HSE06 on r2SCAN geometries predicts that InN (space group P63mc) doped with 2.0×10²¹ cm⁻³ Sn (6.25% of the In sublattice) (periodic neutral impurities, r2SCAN lattice of the undoped host, spin-orbit coupling neglected) (remark: not checked against measurements) has a shift of the valence band edge on doping (aligned at the host's cores) of -0.071 eV, a spectral weight kept by the valence band edge of 90 %, a share of the valence band edge on Sn of 0.3 %, a shift of the conduction band edge on doping (aligned at the host's cores) of -0.334 eV, a spectral weight kept by the conduction band edge of 97 % and a share of the conduction band edge on Sn of 4.4 %. LAK on r2SCAN geometries predicts that a Zn atom (neighbours O at 1.92, 1.96 and 2.31 Å; H at 1.62 Å; nearest metal Zn at 2.92 Å; 1.62 Å from the defect) at an O vacancy holding one H (charge -1; as H on metal; the missing O was bonded to 4 Zn; nearest metals Zn at 1.8 Å, Zn at 1.8 Å, Zn at 2.0 Å, Zn at 2.2 Å and Ga at 3.1 Å) in amorphous Ga-Zn oxide (Ga:Zn = 1:2) (remark: such values missed their lab check; a learned potential made the glass; it may ionize in a larger cell; metals trap two of the electrons, and in HSE06 such forms are almost never as stable as charge +1) has a quadrupole coupling C_Q of ⁶⁷Zn of 37.1 MHz and a field-gradient asymmetry η of 0.63. RPBE predicts that a C dangling bond (backed by three Si) near the interface of SiO2 on the polar faces of 4H-SiC (model 3) (0.8 Å into the 4H-SiC from interface 2, the C face, (000-1), of 4H-SiC against SiO2, total charge 0, reaction: C• + H2 → C-H + H) (remark: one path at one site in one model; the same calculation in HSE06 missed its lab check) has an energy of the initial state relative to the neutral dangling bond alone and H2 in the gas of 0.52 eV, an energy of the transition state relative to the neutral dangling bond alone and H2 in the gas of 0.69 eV, an energy of the final state relative to the neutral dangling bond alone and H2 in the gas of 0.55 eV and a reaction energy from separated reactants to separated products of 0.26 eV. r2SCAN with half a core hole gives the O atom (of those within 4 Å) whose 1s level changes most at an O vacancy (charge +2) in amorphous InGaZnO_x (In/Ga/Zn molar ratio 1/2/1) (remark: such values missed their lab check; a learned potential made the glass; some sites aren't minima in HSE06; some sites include a lasting rearrangement of the glass) a centroid of the O K-edge absorption (over 528 to 548 eV, with 1 eV broadening, calibrated to ZnO's measured peak, highest of 34 sites) of 539.34 eV, a scatter (1σ) of the centroid of the O K-edge absorption (over 34 sites) of 0.31 eV, a centroid of the O K-edge absorption (over 528 to 548 eV, with 1 eV broadening, calibrated to ZnO's measured peak, mean over the 6 sites where it's bonded to 2 Ga and 1 Zn) of 539.12 eV, a centroid of the O K-edge absorption (over 528 to 548 eV, with 1 eV broadening, calibrated to ZnO's measured peak, mean over the 3 sites where it's bonded to 2 Ga and 2 Zn) of 538.81 eV, a centroid of the O K-edge absorption (over 528 to 548 eV, with 1 eV broadening, calibrated to ZnO's measured peak, mean over the 3 sites where it's bonded to 3 Ga) of 539.11 eV and a centroid of the O K-edge absorption (over 528 to 548 eV, with 1 eV broadening, calibrated to ZnO's measured peak, mean over the 3 sites where it's bonded to 2 In and 1 Ga) of 538.63 eV. r²SCAN predicts that O<sub>i</sub>–Al<sub>Ga</sub> in monoclinic Ga<sub>2</sub>O<sub>3</sub> (charge 0, at a 6-fold site of Ga and a 3-fold site of O, C1 symmetry, local vibrational mode: the only one, mainly a stretch of O-O) has a share of the mode's kinetic energy (on an O 1.45 Å from the defect's O) of 0.50 and a share of the mode's kinetic energy (on the defect's O) of 0.48. PBEsol ΔSCF on HSE06 geometries gives a Hf atom (bonded to 7 O at 2.01 to 2.37 Å; 4.6 Å from the defect's centre; 0.3 Å into the amorphous HfO2 from the interface) at interstitial H (charge +1; 1.3 Å into the amorphous HfO2 from the interface) in a stack of amorphous HfO<sub>2</sub> on an amorphous SiO<sub>2</sub> substrate (remark: atoms' shifts narrowly missed their lab check; one small model of the interface; includes a wider rearrangement of the stack; the frozen core made Hf's shifts 21% too large in test molecules) a core-level Hf 4f binding-energy shift (relative to the mean line inside the amorphous HfO2 without the defect) of 0.93 eV, an initial-state part of the Hf 4f shift (relative to the mean line inside the amorphous HfO2 without the defect) of 0.80 eV and a final-state (screening) part of the Hf 4f shift (relative to the mean line inside the amorphous HfO2 without the defect) of 0.13 eV. r2SCAN+rVV10 on rev-vdW-DF2 geometries gives an ordered monolayer of the carboxylic acid C5H10O2 (R-COOH → RCOO* + ½ H2, R = butyl) on pristine RuAl(110) (molecules packed at 3.19 per nm², 2 to a cell) (remark: not checked against measurements; r2SCAN+rVV10's magnetism here may be an artefact) a reaction energy per molecule (from the uncoated surface and the gas, negative if favourable) of -1.70 eV and a work function of the uncoated surface of 4.81 eV. rev-vdW-DF2 predicts that adsorbed H atom on MnP-structured RhSi(011) (setting b < a < c) with Si termination and a precoverage of 18.9 F per nm² (cell cross-section 1.58 nm^2) (remark: the surface itself rearranges; the layer rearranges into a lower form than its reference; an adsorbed state may be short-lived; may include a further rebuilding of the surface) has a shortest bond from adsorbate H to surface Rh of 1.73 Å. r²SCAN gives an In atom (bonded to 5 O; 3.31 Å from the defect) at an O vacancy holding two H (charge +2; as one H on metal and a hydroxyl; the missing O was bonded to 2 In and 1 Zn; nearest metals Zn at 1.8 Å, In at 2.2 Å, In at 2.5 Å, In at 3.4 Å and In at 3.4 Å) in non-crystalline In-Zn oxide of metal composition In:Zn = 5:1 (remark: such values missed their lab check, which had only other elements; a learned potential made the glass; the sign means little, as η is near 1) a quadrupole coupling C_Q of ¹¹⁵In of -182 MHz and a field-gradient asymmetry η of 0.97. r2SCAN with semicore states predicts that a Ga atom (bonded to 4 O at 1.83 to 1.89 Å) (the higher in coupling of 2 such) in non-crystalline Ga-Zn oxide of metal composition Ga:Zn = 5:1 (no defects, quench #3) (remark: such values missed their lab check; a learned potential made the glass) has a quadrupole coupling C_Q of ⁷¹Ga of 25.3 MHz. PBEsol ΔSCF on r2SCAN+rVV10 geometries predicts that an O atom (in CO; bonded to C) of reacted CO (inserted into a surface Si-Si bond) on bare Si(111), with adatoms and rest atoms (2×2) (coverage 0.65 per nm²) (remark: not checked against measurements; the real surface's full reconstruction is left out; other products may be lower; less sure, as electrons probably drifted into a level that the hole pulls down) has a core-level O 1s binding-energy shift (relative to O bonded to C in gaseous CO) of -6.83 eV. DD-r2SCAN predicts that H<sub>i</sub>–Be<sub>B</sub> in cubic BAs (minimum-energy configuration at every charge state) (remark: not checked against measurements) has a lowest principal value of the elastic dipole (positive if it expands the crystal) (charge 0) of 7.0 eV, a middle principal value of the elastic dipole (positive if it expands the crystal) (charge 0) of 9.6 eV and a highest principal value of the elastic dipole (positive if it expands the crystal) (charge 0) of 9.6 eV. r²SCAN gives the recoil ejection of AlF from the surface of initially bare Al(110), then modified (added F: 8.9 per nm²) (kick along the outward normal to the group AlF as a whole with ligands that it shared with its neighbours, which has 7 Al-Al and 1 F-Al bonds to the surface and whose Al lies 4.31 Å below the highest atom, 0.90 nm² cell at 0 K) (remark: this method missed its lab check on differences between elements' cohesive energies) a frozen-atom removal energy (to take neutral AlF far away with every atom frozen) of 4.57 eV. HSE06 predicts that Re on Ge's site in Ge4SeS3 (space group P-1) (an ordered alloy, on the 2i site with 2 S + 1 Se neighbours at a mean 2.48 Å) (remark: spin-orbit coupling matters here, and is left out; less sure for a partly filled d or f shell) has a transition level above valence band (+1/0) of 0.34 eV, a transition level below conduction band (+1/0) of 1.30 eV, a transition level above valence band (0/-1) of 0.71 eV and a transition level below conduction band (0/-1) of 0.92 eV. r2SCAN+rVV10 predicts that (Sr, Nb) co-doped monoclinic HfO<sub>2</sub> (P21/c) with 3.12% Sr and 6.25% Nb on the cation sites (cell and ions relaxed to zero stress, single Hf<sub>29</sub>Nb<sub>2</sub>SrO<sub>64</sub> SQS cell) has an effective coordination number of Nb of 6.6, a mean bond length of Nb of 2.047 Å, an effective coordination number of Hf of 6.7, a mean bond length of Hf of 2.126 Å, an effective coordination number of Sr of 6.8 and a mean bond length of Sr of 2.364 Å. BEEF-vdW on rev-vdW-DF2 geometries predicts that an ordered monolayer of the carboxylic acid C7H6O2 (R-COOH → RCOO* + ½ H2, R = phenyl) on clean Rh(111) (remark: this kind of calculation missed its lab check) has a packing density with the lowest energy per molecule (out of 3.22, 4.02 and 4.6) of 4.02 molecules/nm². HSE06 gives oxygen interstitial near the heterointerface of an amorphous Al<sub>2</sub>O<sub>3</sub> film on amorphous In<sub>3</sub>GaZn<sub>2</sub>O<sub>8</sub> (d = 5.6 Å into a-Al<sub>2</sub>O<sub>3</sub> (interface 1), coordination 1 Al + 1 O for charge 0 and 3 Al for charge -2, Fermi level at the a-In<sub>3</sub>GaZn<sub>2</sub>O<sub>8</sub> valence-band maximum, μ from O<sub>2</sub> molecules) (remark: one site in one model; not checked against measurements) a formation energy (charge 0) of 1.06 eV and a formation energy (charge -2) of 5.16 eV. TASK on r2SCAN+rVV10 geometries predicts that 2H-WS<sub>2</sub> (P63/mmc) with a substitutional Cl_S density of 3.7×10²⁰ cm⁻³ (1% of the S sublattice) (bulk, supercell with neutral dopants, fixed undoped r2SCAN+rVV10 lattice, Wyckoff site symmetry m, spin-orbit coupling omitted) (remark: not checked against measurements; another form is close in energy, and other methods may prefer it; one dopant per cell can't show mixed charge states) has a number of free carriers per dopant in the host's bands of 0.00. transition-state theory on RPBE with r2SCAN+rVV10's prefactor gives an isolated Hf adatom on the clean, W-terminated WC(0001) surface (remark: the same calculation in r2SCAN+rVV10 missed its lab check on barriers; only a scale, as the barrier is under 3 kT) a rate per path of hopping in the easiest direction (400 °C) of 8.4e+10 s⁻¹. a mean-field microkinetic model on rev-vdW-DF2 (worse than guessing on published processes) gives thermal ALD of CoSi<sub>2</sub> on Si-terminated CoSi<sub>2</sub>(111) using CoH(PF<sub>3</sub>)<sub>4</sub> and then SiH<sub>3</sub>N(CH<sub>3</sub>)<sub>2</sub> (doses: 10 Pa for 2 s then 100 Pa for 10 s, with 5 s purges) (remark: this model missed its lab check; growth from the precursor alone may be false; saturation is unsure, as dense layers rebuild the surface; no growth of CoSi2, with solid C favoured; that may be false, as this functional puts deposition too far uphill; not yet steady) a net Co growth per cycle (400 °C) of 0.0097 atoms/nm² and a net Si growth per cycle (400 °C) of 0.019 atoms/nm². PBEsol predicts that anatase-type TiO<sub>2</sub> with Ti-site co-doping by 3 P and 1 Li per 16 formula units (lowest in energy of the arrangements tried, cell shape and volume relaxed, space group P1) (remark: not checked against measurements) has a lowest zone-center optical phonon (48-atom cell, no LO-TO splitting) of 69 cm-1 and a highest zone-center optical phonon (48-atom cell, no LO-TO splitting) of 1133 cm-1. PBEsol on r2SCAN geometries predicts that aluminum diffusing by the vacancy mechanism in TiSi (space group Pnma) (substituting for Si, with an Si vacancy partner, cell setting b < c < a) (remark: not checked against measurements; activation energies built on it missed their lab check) has a migration barrier (along [100]) of 2.90 eV, a upper bound on the migration barrier (in all three dimensions) of 3.04 eV and a top of the highest hop in which the guest moves (above the lowest guest-vacancy pair) of 2.85 eV. binary-encounter-Bethe (BEB) theory on G0W0 levels//ωB97X-D3(BJ) predicts that gaseous NiPr2 (name: diisopropylaminyl radical) (remark: not checked against measurements) has a total electron-impact ionization cross section at 70 eV of 19.7 Å², a total electron-impact ionization cross section at 100 eV of 19.2 Å², a total electron-impact ionization cross section at 200 eV of 15.2 Å², a total electron-impact ionization cross section at 500 eV of 8.86 Å² and a total electron-impact ionization cross section at 1000 eV of 5.35 Å². RPBE//rev-vdW-DF2 predicts that the reaction Zr(CH3O)(MeCp)2(CH3)* → Zr(CH3O)(MeCp)2(CH2)* + H* on Al-terminated D023-ZrAl3(110) (remark: this method puts whole depositions too far uphill) has a reaction energy (each species adsorbed separately) of -0.36 eV.